Calculated properties

Formula, System, Theory, Remark, Result
amorphous In-Ga-Zn-O (In:Ga:Zn = 5:1:3), "Zn atom (bonded to 4 O at 1.92 to 2.04 Å) (the highest in coupling of 3 such), defect-free, melt-quenched sample 5", r²SCAN with semicore states, such values missed their lab check; a learned potential made the glass, C_Q(⁶⁷Zn) 33.8 MHz
amorphous gallium-zinc oxide (1:1 Ga:Zn), "Zn atom (bonded to 4 O; 3.03 Å from the defect) at an O vacancy (charge 0; the missing O was bonded to 4 Zn; nearest metals Zn at 1.8 Å, Zn at 1.8 Å, Zn at 1.9 Å, Zn at 3.0 Å and Ga at 3.3 Å)", LAK on r²SCAN geometries, such values missed their lab check; a learned potential made the glass, C_Q(⁶⁷Zn) -33.6 MHz
amorphous In-Ga-Zn oxide (In:Ga:Zn = 1:3:6), "Zn atom (bonded to 4 O; 2.72 Å from the defect) at interstitial H (charge +1; as a hydroxyl; nearest metals Ga at 2.4 Å, Ga at 2.5 Å, Zn at 2.6 Å, Zn at 2.7 Å and Ga at 2.9 Å)", r2SCAN, such values missed their lab check; a learned potential made the glass, C_Q(⁶⁷Zn) -14.2 MHz; electric-field-gradient (EFG) asymmetry η 0.64
amorphous Ga-Zn oxide (Ga:Zn = 1:5), "Zn atom (bonded to 5 O at 2.01 to 2.47 Å), defect-free, quenched sample 6", r²SCAN with semicore states, such values missed their lab check; a learned potential made the glass, C_Q(⁶⁷Zn) -17.5 MHz
InGaZnO4 (amorphous), "Zn atom (with a share of the trapped electrons; neighbours O at 2.06, 2.16, 2.17 and 2.26 Å; nearest metal Ga at 2.60 Å; 1.94 Å from the defect) at an O vacancy holding one H (charge -1; as H on metal; the missing O was bonded to 2 Ga and 1 Zn; nearest metals Ga at 1.4 Å, Zn at 1.9 Å, Ga at 2.3 Å, Ga at 3.0 Å and Zn at 3.4 Å)", LAK on r²SCAN geometries, "such values missed their lab check; a learned potential made the glass; it may ionize in a larger cell; metals trap two of the electrons, and in HSE06 such forms are almost never as stable as charge +1", C_Q(⁶⁷Zn) -15.2 MHz; electric-field-gradient (EFG) asymmetry η 0.73
amorphous gallium-zinc oxide (2:1 Ga:Zn), "Zn atom (bonded to 5 O; 2.90 Å from the defect) at an O vacancy holding two H (charge 0; as two H on metals; the missing O was bonded to 2 Ga and 1 Zn; nearest metals Ga at 1.7 Å, Ga at 1.9 Å, Zn at 2.0 Å, Zn at 3.0 Å and Ga at 3.1 Å)", HSE06 on r²SCAN geometries, such values missed their lab check; a learned potential made the glass, C_Q(⁶⁷Zn) -10.6 MHz
amorphous In-Ga-Zn-O (In:Ga:Zn = 3:1:2), "Zn atom (bonded to 4 O; to 5 O without the defect; 2.66 Å from the defect) at an O vacancy with one H 4.0 Å away (charge -1; as H on metal; the missing O was bonded to 2 In and 2 Zn; the metals nearest to the vacant site are In at 1.3 Å, In at 1.7 Å, In at 2.8 Å, Zn at 3.8 Å and Ga at 3.8 Å)", LAK on r²SCAN geometries, "such values missed their lab check; a learned potential made the glass; metals trap two of the electrons, and in HSE06 such forms are almost never as stable as charge +1", C_Q(⁶⁷Zn) -14.8 MHz
amorphous gallium-zinc oxide (1:2 Ga:Zn), "Zn atom (bonded to 4 O; 2.38 Å from the defect) at interstitial H (charge +1; as a hydroxyl; nearest metals Zn at 2.4 Å, Zn at 2.5 Å, Zn at 2.6 Å, Zn at 3.2 Å and Zn at 3.2 Å)", r2SCAN, such values missed their lab check; a learned potential made the glass, C_Q(⁶⁷Zn) 20.9 MHz; electric-field-gradient (EFG) asymmetry η 0.73
amorphous In-Zn oxide (In:Zn = 1:5), "Zn atom (bonded to 4 O; 2.50 Å from the defect) at interstitial H (charge +1; as a hydroxyl; nearest metals Zn at 2.4 Å, Zn at 2.4 Å, Zn at 2.5 Å, Zn at 2.6 Å and Zn at 2.7 Å)", HSE06 on r²SCAN geometries, such values missed their lab check; a learned potential made the glass; includes a lasting rearrangement of the glass, C_Q(⁶⁷Zn) -17.3 MHz
amorphous In-Ga-Zn oxide (In:Ga:Zn = 5:1:6), "Zn atom (with a share of the trapped electrons; neighbours O at 1.97, 2.01 and 2.16 Å; nearest metal In at 2.71 Å; 1.57 Å from the defect) at an O vacancy (charge 0; the missing O was bonded to 3 In and 1 Zn; nearest metals Zn at 1.6 Å, In at 2.1 Å, In at 2.3 Å, In at 2.8 Å and In at 2.9 Å)", HSE06 on r²SCAN geometries, such values missed their lab check; a learned potential made the glass, C_Q(⁶⁷Zn) 20.1 MHz; electric-field-gradient (EFG) asymmetry η 0.71
amorphous indium-zinc oxide (2:1 In:Zn), "Zn atom (bonded to 4 O at 1.90 to 2.05 Å), defect-free, melt-quenched sample 7", LAK on r²SCAN geometries, such values missed their lab check; a learned potential made the glass, C_Q(⁶⁷Zn) 34.8 MHz
amorphous indium-zinc oxide (1:3 In:Zn), "Zn atom (bonded to 4 O; 3.09 Å from the defect) at an O vacancy with one H 4.1 Å away (charge -1; as H on metal; the missing O was bonded to 1 In and 3 Zn; the metals nearest to the vacant site are In at 1.4 Å, Zn at 1.8 Å, Zn at 2.1 Å, Zn at 2.7 Å and Zn at 3.3 Å)", r2SCAN, "such values missed their lab check; a learned potential made the glass; it may ionize in a larger cell; metals trap two of the electrons, and in HSE06 such forms are almost never as stable as charge +1", C_Q(⁶⁷Zn) -25.6 MHz; electric-field-gradient (EFG) asymmetry η 0.68